| formula | system | functional | remark | length of the reacting Ru–N bond in the transition-state structure [Å] | length of the reacting Ru–C bond in the transition-state structure [Å] |
|---|---|---|---|---|---|
| amorphous SiO<sub>2</sub> with 4.1×10¹⁴ OH/cm² | reaction [C4H12NSi]* + Ru(chd)(CO)3 → [C4H12NSi]Ru(chd)(CO)2* + CO (Ru(chd)(CO)3 = tricarbonyl(1,3-cyclohexadiene)ruthenium) at a full inhibitor layer of bis(dimethylamino)dimethylsilane (bound by SiMe2(NMe2)2 + H* → SiC4H12N* + C2H7N; 2.1 per nm²), surface cell area 1.45 nm² | r2SCAN+rVV10 | an unconfirmed saddle; one patch of a glass that a learned potential made; the slab has a lower form | 2.91 | 2.90 |